First-principles data

formula  space group  functional  result
trigonal Na₂CoCuH₆  P3̄m1, no. 164  r2SCAN shifted to the HSE06 gap  n(E ⊥ c) at 589 nm 1.95; n (E ∥ c, λ = 589 nm) 2.84
rhombohedral CsIn₂NpBr₆  R3, no. 146  r2SCAN+rVV10 shifted to the HSE06 gap  n(E ⊥ c) at 589 nm 1.94; n (E ∥ c, λ = 589 nm) 1.93
rhombohedral MgMn₄O₈  R3̄m, no. 166  r2SCAN+U shifted to the HSE06 gap  n(E ⊥ c) at 589 nm 2.46; n (E ∥ c, λ = 589 nm) 2.18
trigonal Li₂RaMnV₂O₈  P3̄, no. 147  r2SCAN+U shifted to the HSE06 gap  n(E ⊥ c) at 589 nm 2.08; n (E ∥ c, λ = 589 nm) 2.07
Ag2PbP2O7  P-1  r2SCAN shifted to the HSE06 gap  refractive index n for 589 nm light polarised at 43° to the c axis 1.86; refractive index at 589 nm in a direction 46° from the b axis 1.87; refractive index at 589 nm in a direction 33° from the a axis 1.88
orthorhombic Ca₃FeN₃  Cmcm, no. 63  r2SCAN shifted to the HSE06 gap  refractive index na at 589 nm 2.34; refractive index at 589 nm for light polarized along b 2.41; n (E ∥ c, λ = 589 nm) 2.52
rhombohedral CdGaSbSe  R3m, no. 160  r2SCAN+rVV10 shifted to the HSE06 gap  n(E ⊥ c) at 589 nm 3.44; n (E ∥ c, λ = 589 nm) 3.42
trigonal Ba₃CaRe₂N₆  P3̄m1, no. 164  r2SCAN shifted to the HSE06 gap  n(E ⊥ c) at 589 nm 2.46; n (E ∥ c, λ = 589 nm) 2.38
monoclinic C₄H₁₀O₃S  P2₁/c, no. 14  r2SCAN+rVV10 shifted to the HSE06 gap  refractive index at 589 nm for light polarized along b 1.60; refractive index at 589 nm in a direction 17° from the a axis 1.66; refractive index n for 589 nm light polarised at 51° to the c axis 1.66
huntite-type gadolinium gallium borate  -  r2SCAN shifted to the HSE06 gap  n(E ⊥ c) at 589 nm 1.76; n (E ∥ c, λ = 589 nm) 1.70
orthorhombic Ba₄BiAsO  Cmcm, no. 63  r2SCAN+rVV10 shifted to the HSE06 gap  refractive index na at 589 nm 3.42; refractive index at 589 nm for light polarized along b 3.75; n (E ∥ c, λ = 589 nm) 3.37
monoclinic K₂Na₂Nd₄Nb₂O₁₃  C2/c, no. 15  r2SCAN shifted to the HSE06 gap  refractive index n for 589 nm light polarised at 46° to the c axis 1.92; refractive index at 589 nm in a direction 20° from the a axis 1.93; refractive index at 589 nm for light polarized along b 1.93
KNaCmNbO5  P4/nmm  r2SCAN shifted to the HSE06 gap  n(E ⊥ c) at 589 nm 1.94; n (E ∥ c, λ = 589 nm) 1.92
orthorhombic RbFe₂Te₃  Cmcm, no. 63  r2SCAN+rVV10 shifted to the HSE06 gap  refractive index na at 589 nm 3.84; refractive index at 589 nm for light polarized along b 3.41; n (E ∥ c, λ = 589 nm) 3.54
monoclinic iron(III) metaphosphate  Cc, no. 9  r2SCAN+U shifted to the HSE06 gap  refractive index at 589 nm for light polarized along b 1.68; refractive index at 589 nm in a direction 58° from the a axis 1.69; refractive index n for 589 nm light polarised at 21° to the c axis 1.71
monoclinic NaLi₂Mg₂SbO₆  C2/m, no. 12  r2SCAN shifted to the HSE06 gap  refractive index at 589 nm nearly normal to the ab plane 1.73; refractive index at 589 nm in a direction 3° from the a axis 1.75; refractive index at 589 nm for light polarized along b 1.77
C19H15N2P  P-1  r2SCAN+rVV10 shifted to the HSE06 gap  refractive index at 589 nm in a direction 25° from the a axis 1.79; refractive index n for 589 nm light polarised at 46° to the c axis 1.93; refractive index at 589 nm in a direction 49° from the b axis 1.99
triclinic C₁₂H₇ClFN₃  P1̄, no. 2  r2SCAN+rVV10 shifted to the HSE06 gap  refractive index at 589 nm in a direction 28° from the b axis 1.53; refractive index at 589 nm in a direction 30° from the a axis 1.99; refractive index n for 589 nm light polarised at 11° to the c axis 2.52
tetragonal AgBSe₂  I4̄2d, no. 122  r2SCAN shifted to the HSE06 gap  n(E ⊥ c) at 589 nm 3.04; n (E ∥ c, λ = 589 nm) 2.91
rhombohedral sodium lutetium sulfide  R3̄m, no. 166  r2SCAN shifted to the HSE06 gap  n(E ⊥ c) at 589 nm 2.36; n (E ∥ c, λ = 589 nm) 2.22
Ag2HgF8  P4/mcc  r2SCAN shifted to the HSE06 gap  n(E ⊥ c) at 589 nm 1.84; n (E ∥ c, λ = 589 nm) 2.06
monoclinic yttrium niobate  C2/m, no. 12  r2SCAN shifted to the HSE06 gap  refractive index at 589 nm in a direction 33° from the a axis 1.95; refractive index n for 589 nm light polarised at 49° to the c axis 2.02; refractive index at 589 nm for light polarized along b 2.04
monoclinic Hg₂PBrCl  C2/m, no. 12  r2SCAN+rVV10 shifted to the HSE06 gap  refractive index at 589 nm in a direction 45° from the a axis 2.69; refractive index n for 589 nm light polarised at 18° to the c axis 2.82; refractive index at 589 nm for light polarized along b 2.82
monoclinic AgAuCl₆  C2/m, no. 12  r2SCAN+rVV10 shifted to the HSE06 gap  refractive index at 589 nm for light polarized along b 2.14; refractive index along c* at a wavelength of 589 nm 2.22; refractive index na at 589 nm 3.35